Q: What does hybrid DFT (HSE06) give for MgLaCu2Ga2 (space group P-3m1, #164) (remark: doubtful: it includes the strain energy of another functional's geometry)?
A: The formation energy is -0.4 eV per atom.

Q: What does DFT-LDA give for CaNiSb2 (space group P4/nmm, #129) (remark: doubtful: it includes the strain energy of another functional's geometry)?
A: The formation energy is -0.6 eV per atom.

Q: What does DFT (PBEsol) give for CaNiPN (space group P4/nmm)?
A: The formation energy is -1.1 eV per atom.

Task: estimate the rev-vdW-DF2 result for TaW3Se8 (space group Pmm2, #25).
Answer: formation energy -0.6 eV per atom